We ran PBE0-D3(BJ) on gaseous AsF and found that its distance from the central As to the ligand F atom is 1.740 angstrom, its q_IAO of the central As is 0.50 e and its q(As) of the central atom from Bader analysis is 0.68 e. When Mo(C6H6)2 adsorbed on a full inhibitor layer of aniline (bound by aniline → C6H6N* + ½ H2; 4.5 per nm²) on bare TiN(100) (1.78 nm² cell) is calculated with transition-state theory on optB88-vdW//r²SCAN+rVV10 (remark: not checked against measurements; a structure isn't fully relaxed; with estimated vibrations), the molecular desorption activation energy from the local Arrhenius slope at 250 °C is 0.62 eV, the log10 k_des (k_des in s⁻¹) for desorption of the intact molecule at 150 °C is 9.0, the log10 k_des (k_des in s⁻¹) for desorption of the intact molecule at 250 °C is 10.5 and the log10 k_des (k_des in s⁻¹) for desorption of the intact molecule at 350 °C is 11.4. When the 180° domain wall on the (10-10) plane in wurtzite ZnO (zigzag IDB*, +4% biaxial strain in the c-plane) is calculated with r2SCAN meta-GGA (remark: not checked against measurements), the domain wall energy density is 121.8 mJ/m², the areal energy barrier for rigid domain-wall motion by one step is 118.8 mJ/m² and the difference in polarization between the domains on either side of the wall is 135.1 μC/cm². We ran DFT (PBEsol) on interstitial C (C_{i}) diffusion in bcc tungsten (path: the lowest for long-range travel) (remark: this method missed its lab check) and found that its Em(ΔV/V0 = -1.5%, hydrostatic strain) is 1.623 eV, its Em(ΔV/V0 = +1.5%, hydrostatic strain) is 1.549 eV, its Em at -2% biaxial (110) in-plane strain, most favourable orientation is 1.548 eV, its Em at +2% biaxial (110) in-plane strain, most favourable orientation is 1.603 eV, its Em under [100] uniaxial stress at -1% strain (most favourable orientation) is 1.545 eV and its Em under [100] uniaxial stress at +1% strain (most favourable orientation) is 1.681 eV. When an O vacancy with added NH near the interface of amorphous HfO2 on amorphous InGaZn4O7 (0.6 Å into the amorphous InGaZn4O7 from interface 1) is calculated with HISS (remark: one site in one model; not checked against measurements), the binding energy of NH at the defect relative to a free NH radical (positive if bound), same charge +1 before and after is 3.99 eV and the binding energy of NH at the defect relative to a free NH radical (positive if bound), same charge 0 before and after is 5.48 eV. We ran rev-vdW-DF2 on an ordered monolayer of the thiol C12H26S (R-SH → RS* + H*, R = dodecyl, H* on a surface anion) on clean (0001) facet of α-phase Al2O3 (coverage 2.56 molecules nm⁻², 1 per surface cell) (remark: not checked against measurements) and found that its reaction energy per molecule relative to the uncoated surface and gas-phase molecules (negative = favorable) is -2.35 eV and its areal reaction energy ΔE/A (uncoated surface and gas as reference, ΔE < 0 favorable) is -6.0 eV/nm². When the reaction ZrF4(OH2)(g) → ZrF4(g) + H2O(g) is calculated with r²SCAN-D4//ωB97X-D3(BJ) (remark: not checked against measurements), the 0 K bond dissociation energy is 0.69 eV. We ran HSE06 + a hydrogenic model with r²SCAN's band mass on K in an interstitial position in rocksalt magnesium oxide (remark: a lower state may be missing; the host's gap may be too narrow; this method missed its lab check) and found that its E(0/1+) - E_VBM is 6.49 eV and its E_CBM - E(0/1+) is 0.05 eV. When gas-phase ligand exchange between Co(CH2CHCH2)(CO)3 and Al(CH3)2Cl to form CoCl(CO)3 and Al(CH2CHCH2)(CH3)2 is calculated with collision-limit rate theory on PW6B95-D3(BJ)//ωB97X-D3(BJ) (remark: not checked against measurements; no saddle was found, and the real rate may be far lower; needs a change of spin, so may be far slower), the common logarithm of an upper bound on the second-order rate constant in cm³/molecule/s (100 °C, triplet reaction path, infinite-pressure limit) is -18.4, the common logarithm of an upper bound on the second-order rate constant in cm³/molecule/s (200 °C, triplet reaction path, infinite-pressure limit) is -16.0, the common logarithm of an upper bound on the second-order rate constant in cm³/molecule/s (300 °C, triplet reaction path, infinite-pressure limit) is -14.4 and the common logarithm of an upper bound on the second-order rate constant in cm³/molecule/s (400 °C, triplet reaction path, infinite-pressure limit) is -13.3. When Al substituting for Si at the tetragonal WSi2(110)/Ti-terminated TiN(111) coincidence interface (one impurity atom per 0.71 nm², near-coincidence match of 4:9 surface cells, in-plane rotation 0.2°, misfit accommodated by straining TiN 1.2% and 0.4%) is calculated with DFT (PBEsol) (remark: the same calculation in r2SCAN missed its lab check; an idealized interface, with no sites tried inside the TiN; the conductor would break within itself first), the Rice-Wang change in work of separation per solute atom, solute on the WSi2 fracture surface (negative if embrittling) is -0.24 eV. We ran r2SCAN meta-GGA on an O atom (bonded to 3 Ga; 2.73 Å from the defect) at an O vacancy holding one H (charge -1; as H on metal; the missing O was bonded to 1 In, 1 Ga and 1 Zn; nearest metals Zn at 1.8 Å, In at 2.3 Å, Ga at 2.8 Å, Zn at 3.2 Å and Ga at 3.5 Å) in amorphous In-Ga-Zn oxide (In:Ga:Zn = 1:3:2) (remark: such values missed their lab check; a learned potential made the glass; metals trap two of the electrons, and in HSE06 such forms are almost never as stable as charge +1; includes a lasting rearrangement of the glass) and found that its ¹⁷O C_Q is 5.86 MHz and its η (EFG) is 0.10. When the intermediate in the aqueous cleavage of the Si-H bond of Si(SiH3)2F-H (a cluster model of silicon) by OH⁻ (3 further explicit waters, etchant at 1 mol/L, associative path; at this point: adduct) is calculated with ωB97M-V/SMD//B3LYP-D4, the Wiberg bond order between the central Si and the leaving H is 0.90, the intrinsic atomic orbital partial charge on the central silicon atom is 0.75 e, the charge of the departing H atom in the intrinsic atomic orbital basis is -0.17 e and the WBI of the newly formed Si–O bond is 0.53. We ran r2SCAN meta-GGA on interstitial H near the interface of Al2O3 on GaN(0001) (2.0 Å into the amorphous Al2O3 from interface 2, the N face, (000-1), of GaN against Al2O3, bonded to 1 O at charge +1, bonded to 2 Al at charge -1) (remark: one site in one model; its depth differs with its charge; the same calculation in HSE06 missed its lab check) and found that its effective correlation energy U for defect charge q = 0 is -2.86 eV. We ran r²SCAN+rVV10 on a pseudomorphic Pd overlayer on Rh(100) (1 ML coverage) and found that its work function Φ is 5.03 eV, its d_min between first-ML atoms and substrate Rh is 2.71 angstrom, its mean Bader charge per first-layer atom is -0.08 e, its magnitude of the Hirshfeld spin population N↑ − N↓ per atom in the top layer is 0.00 μ_B and its d-band center (εd) of the topmost layer relative to EF is -2.20 eV. When the reaction OH* + aniline → NHPh* + H2O (surface group's replacement) on hydroxylated anatase TiO2(001) with 4.7 terminal OH/nm² (1.28 nm² slab cell) is calculated with rev-vdW-DF2//r²SCAN+rVV10 (remark: not checked against measurements; the barrier may be largely the molecule's release from another site), the surface reaction barrier from the adsorbed reactant, E_act is 1.14 eV, the TS energy vs. separated reactants is 0.26 eV, the reverse barrier from the adsorbed products is 0.08 eV and the overall kinetic barrier for reaction and desorption (largest cumulative climb between any state and a later one) is 1.35 eV. When the gas-phase reaction S(OiPr)2 → SH(OiPr) + Me2CO is calculated with transition-state theory on r²SCAN-D4//PBE0-D3(BJ) (remark: not checked against measurements), the log10 of the first-order rate coefficient at the high-pressure limit, in s⁻¹, at 200 °C is -6.6, the log10 of the first-order rate coefficient at the high-pressure limit, in s⁻¹, at 300 °C is -3.0 and the log10 of the first-order rate coefficient at the high-pressure limit, in s⁻¹, at 400 °C is -0.5. We ran ωB97M-V//r²SCAN+rVV10 with a CCSD(T) cluster correction on the reaction O-H* + O-SiH2(NEt2)* → (O)2SiH2* + HNEt2 (later ligand exchange; following O-H* + SiH2(NEt2)2 → O-SiH2(NEt2)* + HNEt2; the grafted Si is bonded to one O of the surface) on amorphous SiO2 surface with an OH density of 4.1 nm⁻² (1.45 nm² slab cell) (remark: r2SCAN+rVV10 missed its lab check on barriers; may be largely strain; one patch of a glass that a learned potential made) and found that its forward activation energy is 0.57 eV, its reverse barrier from the adsorbed products is 0.95 eV and its overall kinetic barrier for reaction and desorption (largest cumulative climb between any state and a later one) is 0.59 eV. When CHC on I-precovered Ru(0001) (5.9 I/nm²) (simulation cell of 1.02 nm² in the surface plane) is calculated with rev-vdW-DF2, the minimum bond length from adsorbed-species carbon to surface ruthenium is 1.98 angstrom, the carbon–carbon bond length in the adsorbate is 1.39 angstrom and the internal C-H bond length of the adsorbate is 1.09 angstrom. We ran LAK on r²SCAN geometries on an H atom (neighbours Zn at 1.64 Å (which has 3 O), In at 1.95 Å (5 O); nearest O at 2.73 and 2.74 Å) at an O vacancy holding one H (charge +1; as H on metal; the missing O was bonded to 2 In and 1 Zn; nearest metals Zn at 1.8 Å, In at 2.1 Å, Zn at 2.7 Å, In at 2.7 Å and Zn at 2.9 Å) in amorphous In-Zn oxide (In:Zn = 1:3) (remark: such values missed their lab check, which had only other elements; a learned potential made the glass; includes a lasting rearrangement of the glass) and found that its ²H quadrupolar coupling constant (C_Q) is 0.078 MHz and its η (EFG) is 0.08. We ran DFT-LDA on ZrO2:Y,Ce (antipolar Pbca, Y = 6.25% of cations, Ce = 3.12% of cations, compensating V_O = 1.56% of O sites) (stress-free, Zr29Y2CeO63 SQS supercell, one configuration) (remark: not checked against measurements) and found that its relative energy (polar Pca2_1 phase = 0) is -4.3 meV per formula unit. We ran B2GP-PLYP-D3(BJ)//ωB97X-D3(BJ) on the gas-phase dissociative ionization e⁻ + Ga(CH2tBu)Cl2 → GaCl2 + CH2tBu⁺ (rearranged) + 2 e⁻ (remark: not checked against measurements) and found that its Eth (thermochemical, 0 K) is 9.62 eV. When the HfH2 + O⁻ channel of DEA to gaseous Hf(O)H2 is calculated with r²SCAN-D4//ωB97X-D3(BJ) (remark: not checked against measurements), the Eth (thermochemical, 0 K) is 6.53 eV. When Ge:ZrO2 in the antipolar Pbca phase, 18.8 cation% Ge (stress-free, Zr26Ge6O64 SQS supercell, one configuration) is calculated with r²SCAN+rVV10, the average Bader charge of Ge is 2.52 e, the average Bader charge of Zr is 2.69 e and the average Bader charge of O is -1.33 e. When an O atom (bonded to 1 In, 1 Ga and 1 Zn at 1.86 to 2.09 Å) in amorphous InGaZnO4 of low density (4.75 g/cm³) (defect-free, quenched sample 8) is calculated with HSE06 on r²SCAN geometries (remark: such values missed their lab check; a learned potential made the glass), the ¹⁷O C_Q is 5.34 MHz.